- ordered SnSe₀.₂₅S₀.₇₅ in Pm3̄m, no. 221: PET-MAD-S 1.6 (machine-learned potential) (remark: doubtful: the cell and its end members may not have kept one structure) ΔH_mix relative to SnSe (Fm3̄m) and SnS (Fm3̄m) 9.934 meV atom⁻¹
- Sn4Se3S in Pm-3m: DFT (PBEsol) (remark: doubtful: the cell and its end members may not have kept one structure) ΔH_mix relative to SnSe (Fm3̄m) and SnS (Fm3̄m) 10.21 meV atom⁻¹
- ordered SnSe₀.₅S₀.₅ in P4/mmm, no. 123: DFT (LDA) (remark: doubtful: the cell and its end members may not have kept one structure) ΔH_mix relative to SnSe (Fm3̄m) and SnS (Fm3̄m) 14.04 meV atom⁻¹